{"compound": "GaAl2BN4", "space_group": "Pmn21", "method": "r²SCAN", "calculated band gap [eV]": 4.3}
{"compound": "Ca2Fe2As3P", "space_group": "Pm", "method": "r²SCAN", "magnetic moment [μB/atom]": 0.0}
{"compound": "In2MoO5", "space_group": "Pnma", "method": "r²SCAN+U", "density [g/cm³]": 6.78, "energy above competing phases [meV/atom]": 84}
{"compound": "K6Sr2Ti3Ru4TeO24", "space_group": "R-3m", "method": "r²SCAN", "formation energy [eV/atom]": -2.1}